Computed values

Crystal & Symmetry & Functional & Result \\
\hline
Br5 Cd1 K1 Zn1 & #15 & hybrid DFT (HSE06) & computed bandgap energy 3.87 eV \\
Br7 Cs2 Mg2 Tl1 & #139 & hybrid DFT (HSE06) & computed direct band gap 4.98 eV; computed band gap with SOC 4.44 eV; computed minimum vertical band gap in the presence of SOC 4.76 eV \\